DFT results

Calculations on an O atom (in H2HfO2; bonded to H and Hf; one of 2 alike) of the adsorbed product of the step O-H* + O-Hf(OH)3* → (O)2Hf(OH)2* + H2O (earlier: HfCl4 binds at O-H and loses Cl as HCl, then H2O replaces the grafted group's Cl with OH, releasing HCl (three times)) on hydroxylated (0001) surface of α-Al2O3 with a bridging OH density of 15.3 nm⁻² (coverage 0.73 per nm²) with r²SCAN ΔSCF on r²SCAN+rVV10 geometries (remark: not checked against measurements; the product may have lower forms) yield a core-level O 1s binding-energy shift (relative to O bonded to 2 H in gaseous H2O) of -4.48 eV, an initial-state part of the O 1s shift (relative to O bonded to 2 H in gaseous H2O) of -1.87 eV and a final-state (screening) part of the O 1s shift (relative to O bonded to 2 H in gaseous H2O) of -2.61 eV.

With HSE06 ΔSCF on r²SCAN geometries, we obtain for the O atom (of those within 4 Å) whose 1s level changes most at an O vacancy (charge 0) in amorphous InGaZnO4 of low density (5.24 g/cm³) (remark: not checked against measurements; a learned potential made the glass; some sites aren't minima in HSE06; some sites include a lasting rearrangement of the glass) a core-level O 1s binding-energy shift (relative to its element's mean in the defect-free film, mean over 32 sites) of 0.07 eV, a core-level O 1s binding-energy shift (relative to its element's mean in the defect-free film, lowest of 32 sites) of -0.81 eV, a core-level O 1s binding-energy shift (relative to its element's mean in the defect-free film, highest of 32 sites) of 0.95 eV, a scatter (1σ) of the core-level O 1s binding-energy shift (over 32 sites) of 0.46 eV, a core-level O 1s binding-energy shift (relative to its element's mean in the defect-free film, mean over the 4 sites where it's bonded to 1 Ga and 2 Zn) of 0.42 eV and a core-level O 1s binding-energy shift (relative to its element's mean in the defect-free film, mean over the 3 sites where it's bonded to 1 Ga and 3 Zn) of 0.64 eV.

With HSE06 ΔSCF on r²SCAN+rVV10 geometries, we obtain for an O atom (in O2S; bonded to S, and to Si of the surface) of reacted SO2 (inserted into a surface Si-Si bond) on silicon (100) surface in the 2×1 reconstruction with one hydrogen atom bonded to each dimer atom (coverage 0.85 per nm²) (remark: not checked against measurements; other products may be lower) a core-level O 1s binding-energy shift (relative to O bonded to S in gaseous SO2) of -3.62 eV.

Calculations on an O atom (bonded to 3 Al at 1.79 to 1.87 Å; 4.4 Å into the amorphous Al2O3 from the interface) in a stack of amorphous Al2O3 on bixbyite In2O3(001) with PBEsol ΔSCF on HSE06 geometries (remark: atoms' shifts narrowly missed their lab check; one small model of the interface; includes this model's interface dipole) yield a core-level O 1s binding-energy shift (relative to the mean line inside the bixbyite In2O3) of 1.57 eV, an initial-state part of the O 1s shift (relative to the mean line inside the bixbyite In2O3) of 0.19 eV and a final-state (screening) part of the O 1s shift (relative to the mean line inside the bixbyite In2O3) of 1.38 eV.

Calculations on an O atom (neighbours Ga at 1.87 Å (which has 4 O), Zn at 2.00 Å (5 O), Zn at 2.00 Å (3 O), Ga at 2.33 Å (5 O); H at 2.22 Å; 2.22 Å from the defect) at an O vacancy holding one H (charge -1; as H on metal; the missing O was bonded to 2 Ga and 1 Zn; nearest metals Ga at 1.3 Å, Ga at 2.0 Å, Zn at 2.1 Å, Ga at 3.1 Å and Ga at 3.3 Å) in amorphous Ga-Zn-O with Ga:Zn = 2:1 with LAK ΔSCF on r²SCAN geometries (remark: not checked against measurements; a learned potential made the glass; metals trap two of the electrons, and in HSE06 such forms are almost never as stable as charge +1; without the cell's charged background, about 0.2 eV higher per unit of positive charge) yield a core-level O 1s binding-energy shift (relative to its element's mean in the defect-free film) of -0.47 eV.

With HSE06 ΔSCF on r²SCAN geometries, we obtain for the O-Ge pair (O(i)–Ge(Zr)) in monoclinic ZrO2 (charge +2, on the O site with 3 Zr at 2.05 to 2.16 Å, atom: O with 1 O at 1.49 Å and 3 Zr at 2.31 to 2.74 Å, part of the defect) (remark: such values missed their lab check) a core-level O 1s binding-energy shift (relative to the mean over O's sites in the perfect crystal) of 2.50 eV.

With LAK ΔSCF on r²SCAN geometries, we obtain for an O atom (neighbours In at 2.12 Å (which has 5 O), In at 2.23 Å (6 O), In at 2.40 Å (6 O), In at 2.43 Å (6 O); 1.73 Å from the defect) at an O vacancy holding one H (charge +1; as H on metal; the missing O was bonded to 4 In; nearest metals In at 2.2 Å, In at 2.3 Å, In at 2.5 Å, In at 2.7 Å and Zn at 2.9 Å) in amorphous In-Zn-O with In:Zn = 5:1 (remark: not checked against measurements; a learned potential made the glass; without the cell's charged background, about 0.2 eV higher per unit of positive charge) a core-level O 1s binding-energy shift (relative to its element's mean in the defect-free film) of 0.12 eV.

With r²SCAN ΔSCF, we obtain for an O atom (neighbours Zn at 1.83 Å (which has 3 O), Ga at 1.85 Å (4 O), Zn at 1.95 Å (5 O); 3.48 Å from the defect) at an O vacancy (charge +2; the missing O was bonded to 1 Ga and 2 Zn; nearest metals Zn at 2.4 Å, Zn at 2.5 Å, Ga at 3.0 Å, Zn at 3.6 Å and Zn at 3.6 Å) in amorphous oxide with a metal composition of In:Ga:Zn = 1:1:2 (remark: not checked against measurements; a learned potential made the glass; without the cell's charged background, about 0.2 eV higher per unit of positive charge) a core-level O 1s binding-energy shift (relative to its element's mean in the defect-free film) of -0.08 eV.

Calculations on an O atom (neighbours Zn at 1.88 Å (which has 4 O), Zn at 1.99 Å (4 O), Zn at 2.03 Å (4 O), Zn at 2.09 Å (4 O); 3.8 Å from the defect) at an O vacancy (charge 0; the missing O was bonded to 2 Ga and 2 Zn; nearest metals Ga at 1.4 Å, Ga at 1.6 Å, Zn at 2.1 Å, Zn at 2.5 Å and Zn at 3.3 Å) in amorphous In-Ga-Zn oxide (In:Ga:Zn = 1:3:6) with HSE06 ΔSCF on r²SCAN geometries (remark: not checked against measurements; a learned potential made the glass) yield a core-level O 1s binding-energy shift (relative to its element's mean in the defect-free film) of -0.35 eV.

Calculations on an O atom (bonded to 1 Si at 1.63 Å and 1 Ti at 1.78 Å with an angle of 170°; bonded to the added Ti; 0.6 Å into the amorphous SiO2 from the interface) at Ti on Hf's site (charge 0; 0.4 Å into the amorphous HfO2 from the interface) in a stack of bilayer of a-HfO2 on top of a-SiO2 with r²SCAN ΔSCF on HSE06 geometries (remark: atoms' shifts narrowly missed their lab check; one small model of the interface) yield a core-level O 1s binding-energy shift (relative to the same atom without the defect) of -0.29 eV.

Calculations on an O atom (neighbours Ga at 1.86 Å (which has 4 O), In at 2.09 Å (6 O), In at 2.15 Å (6 O); 3.41 Å from the defect) at an O vacancy (charge +2; the missing O was bonded to 3 In and 1 Ga; nearest metals In at 2.4 Å, In at 2.4 Å, In at 2.7 Å, Ga at 3.0 Å and Ga at 3.5 Å) in amorphous In-Ga oxide (In:Ga = 3:1) with HSE06 ΔSCF on r²SCAN geometries (remark: not checked against measurements; a learned potential made the glass; includes a lasting rearrangement of the glass; without the cell's charged background, about 0.2 eV higher per unit of positive charge) yield a core-level O 1s binding-energy shift (relative to its element's mean in the defect-free film) of -0.07 eV.

With RPBE ΔSCF on r²SCAN+rVV10 geometries, we obtain for an O atom (bonded to C, and to Si of the surface) of intact adsorbed HCOOH on bare CoSi2(111), ending in a Si-Co-Si trilayer (coverage 0.91 per nm²) (remark: not checked against measurements; at best metastable, as a reacted form is lower) a core-level O 1s binding-energy shift (relative to O bonded to C in gaseous HCOOH, after adding the adsorbate-free surface's work function) of -0.76 eV.

Calculations on a hydroxyl's O at interstitial H (charge -1; with two electrons trapped on metals) in amorphous In-Zn oxide (In:Zn = 1:1) with HSE06 ΔSCF on r²SCAN geometries (remark: a learned potential made the glass; without the cell's charged background, about 0.2 eV higher per unit of positive charge; most sites may ionize in a larger cell; some sites aren't minima in HSE06; most sites include a lasting rearrangement of the glass; most sites are probably less stable than at charge +1) yield a core-level O 1s binding-energy shift (relative to its element's mean in the defect-free film, mean over 16 sites) of 1.05 eV, a core-level O 1s binding-energy shift (relative to its element's mean in the defect-free film, lowest of 16 sites) of 0.04 eV, a core-level O 1s binding-energy shift (relative to its element's mean in the defect-free film, highest of 16 sites) of 1.79 eV, a core-level O 1s binding-energy shift (relative to its element's mean in the defect-free film, mean over the 6 sites where it's bonded to 2 In and 1 Zn) of 1.00 eV and a core-level O 1s binding-energy shift (relative to its element's mean in the defect-free film, mean over the 5 sites where it's bonded to 3 In) of 1.38 eV.

With LAK ΔSCF on r²SCAN geometries, we obtain for an O atom (neighbours Zn at 1.95 Å (which has 4 O), Zn at 1.97 Å (4 O), In at 2.03 Å (5 O); 2.95 Å from the defect) at an O vacancy holding one H (charge -1; as H on metal; the missing O was bonded to 1 In, 1 Ga and 1 Zn; nearest metals Ga at 1.6 Å, In at 2.2 Å, Zn at 2.9 Å, In at 3.3 Å and In at 3.5 Å) in amorphous oxide with a metal composition of In:Ga:Zn = 5:1:6 (remark: not checked against measurements; a learned potential made the glass; it may ionize in a larger cell; metals trap two of the electrons, and in HSE06 such forms are almost never as stable as charge +1; without the cell's charged background, about 0.2 eV higher per unit of positive charge) a core-level O 1s binding-energy shift (relative to its element's mean in the defect-free film) of -0.48 eV.

With PBEsol ΔSCF on HSE06 geometries, we obtain for an O atom (bonded to 3 Si at 1.74 to 1.83 Å; 1.8 Å from the defect's centre; 6.1 Å into the amorphous SiO2 from the interface) at a Si dangling bond (backed by three O) (charge +1; 4.3 Å into the amorphous SiO2 from the interface) in a stack of SiO2/Si(001) stack (structure 4) (remark: atoms' shifts narrowly missed their lab check; one small model of the interface; a final state kept from drawing electrons into an empty level) a core-level O 1s binding-energy shift (relative to the same atom without the defect) of 2.78 eV, an initial-state part of the O 1s shift (relative to the same atom without the defect) of 3.18 eV and a final-state (screening) part of the O 1s shift (relative to the same atom without the defect) of -0.40 eV.

With r²SCAN ΔSCF on r²SCAN+rVV10 geometries, we obtain for an O atom (bonded to C; O-C 1.17 Å; one of 2 alike) of intact adsorbed tricarbonyl(1,3-cyclohexadiene)ruthenium on bare Cu(111) (coverage 1.14 per nm²) (remark: not checked against measurements; at best metastable, as a reacted form is lower) a core-level O 1s binding-energy shift (relative to O bonded to C in gaseous Ru(chd)(CO)3, after adding the adsorbate-free surface's work function) of -2.56 eV, an initial-state part of the O 1s shift (relative to O bonded to C in gaseous Ru(chd)(CO)3, after adding the adsorbate-free surface's work function) of 0.42 eV and a final-state (screening) part of the O 1s shift (relative to O bonded to C in gaseous Ru(chd)(CO)3, after adding the adsorbate-free surface's work function) of -2.98 eV.